DFT results

solid Sc(C8H13O3)3 (C8H13O3 has SMILES CC([O-])=CC(=O)OC(C)(C)C), molecular crystal, space group P21/c, 4 formula units per primitive cell, hypothetical packing copied from the Fe analogue / rev-vdW-DF2 / mean Sc-O bond length: 2.098 Å / shortest intermolecular C-H contact: 2.56 Å / shortest intermolecular H-H contact: 2.07 Å / shortest intermolecular O-H contact: 2.51 Å